Simulation summary

At the HSE06 level, the (010) orthorhombic Cs2 Cu2 S1 Se1 surface [#38] (10.7 Å thick film) shows an ionisation energy of 3.0 eV.
At the PBEsol level, a gold dopant on a palladium site in tetragonal Ca2 Pd2 Sr1 [#127] (1 in every 12 substituted) shows a substitutional energy of -0.4 eV.
At the r²SCAN level, a neutral nitrogen interstitial defect in hexagonal C2 Hf1 Ti3 [#194] (48-atom simulation cell, with respect to the elemental phases) (remark: doubtful) shows a ΔEf of -4.0 eV.
According to HSE06, BiAs3Se6 [P21/m] has an electron effective mass of 0.17 m_e.
According to rVV10, Nb2MoSe2Te4 [P3m1] has a unit cell dimension a of 3.585 angstrom and a lattice constant c of 21.39 angstrom.
According to r2SCAN+SOC, a neutral Hf interstitial in Hf5Pt3 [P63/mcm] (32-atom cell) has a density of states N(E) averaged over approximately EF ± 0.4 eV of 0.807 states/eV per atom.
According to HSE06, ScAl2N3 [P-6m2] has a unit cell dimension a of 3.466 angstrom and a lattice constant c of 12.68 angstrom.
At the GAM level, the (11-20) rhombohedral F6 Mo1 Zn1 surface [#148] (13.0 Å thick film) (remark: doubtful: it includes the strain energy of another functional's geometry) shows a surface energy per unit area of 0.6 J/m2.
At the r²SCAN level, the (100) surface plane of tetragonal Ag3AsS4 (silver thioarsenate) [#121] (8.4 Å thick film) shows a surface energy per unit area of 0.4 J/m2.
According to HSE06, cubic Al1 Cu1 Hf1 Ir1 [#216] has a density of states N(E) averaged over approximately EF ± 0.2 eV of 0.503 states/eV per atom and an average Fermi velocity of 4.990 10⁵ m/s.
At the PBEsol level, the (001) monoclinic Gd1 O4 Ru1 surface [#14] (10.8 Å thick film) (remark: not the ground state; doubtful) shows a density of states N(E) averaged over approximately EF ± 0.2 eV of 0.330 states/eV per atom, a spin polarization around the Fermi energy of 5.11 % and a maximum local spin moment of 6.843 μB.
According to WC, tetragonal Cu1 S4 Zr2 [#141] has a density of states N(E) averaged over approximately EF ± 0.4 eV of 0.387 states/eV per atom.